Computed values

- SnSi$_{2}$O$_{6}$ (C222): HSE06@PBE calculated energy band gap 5.16 eV
- ordered Mg$_{0.5}$Zn$_{0.5}$O (P3m1): GW (G₀W₀@PBEsol) calculated energy band gap 3.59 eV [experimental value: Mg0.5Zn0.5O (alloy): band gap 4.5 eV (film)]
- Hf$_{2}$Ti$_{3}$CN$_{4}$ (R3m), applied [0001]–[1$\bar{1}$00] shear of +1.5%: DFT (PBE) calculated energy band gap 0.00 eV
- YScSi$_{2}$O$_{7}$ (C2), +2% strain along the [100] axis, no transverse cell relaxation: HSE06 hybrid DFT calculated energy band gap 6.61 eV
- Ba2LaCu2VO8 (P4/mmm): r2SCAN meta-GGA calculated energy band gap 0.00 eV
- Rh$_{2}$NiCu (Cm), +1.5% strain along the [100] axis, no transverse cell relaxation: r2SCAN meta-GGA calculated energy band gap 0.00 eV
- HfSnS4 (P-3m1), +1.6% biaxial strain in the (0001) plane, other dimensions held: r2SCAN meta-GGA calculated energy band gap 1.24 eV
- Ga$_{3}$PAs$_{2}$ (Cm), uniaxial [010] strain of +1%: HSE06@PBE calculated energy band gap 1.27 eV